Formula & Symmetry & System & Method & Remark & a_iso for technetium-99 [MHz] & ⁹⁹Tc dipolar hyperfine constant b (A∥ = a + 2b) [MHz] \\
\hline
tetragonal O3SrTi & I4/mcm & Tc at the Ti position (Tc_Ti), charge 0, spin 3/2, about C1 symmetry, nucleus: Tc with 6 O at 1.97 to 2.00 Å, part of the defect and with the most spin & r2SCAN on HSE06 geometries & transition-metal guests' couplings missed their lab check; some of the distortion may be the host's own; the orbital term is left out, and may be large & -315 & 0.35 \\
β-N4Si3 & - & Tc at the Si position (Tc_Si), charge +1, spin 1, about Cs symmetry, nucleus: Tc with 4 N at 1.83 to 1.92 Å, part of the defect and with the most spin & hybrid DFT (HSE06) & transition-metal guests' couplings missed their lab check; the orbital term is left out, and may be large & -273 & 37.6 \\
periclase (MgO) & - & Tc at the Mg position (Tc_Mg), charge +2, spin 3/2, about Oh symmetry, nucleus: Tc with 6 O at 2.02 Å, part of the defect and with the most spin & DD-PBE0 on HSE06 geometries & transition-metal guests' couplings missed their lab check; the orbital term is left out, and may be large & -381 & 0.00 \\
beta-gallium(III) oxide & C2/m & technetium-on-gallium substitution, charge +2, spin 1, on the Ga site with 6 O at a mean 2.00 Å, about C1 symmetry, nucleus: Tc with 6 O at 1.84 to 2.05 Å, part of the defect and with the most spin & hybrid DFT (HSE06) & transition-metal guests' couplings missed their lab check; the orbital term is left out, and may be large & -329 & 65.3 \\